Experiment gives bulk LiTaO3 (R3c) a band gap of 4.7 eV. With DFT-PBE, we obtain for the (11-20) surface of ferroelectric LiTaO3 [R3c] (7.7 Å film) a theoretical band gap E_g of 3.2 eV.
With DFT (LDA), we obtain for Mg3S2Se [C2/m] (+2% biaxial strain in the (11-20) plane ({110} of the parent cubic lattice)) a cell parameter a of 6.523 Å, a lattice constant b of 3.653 Å and a c lattice constant of 9.226 Å.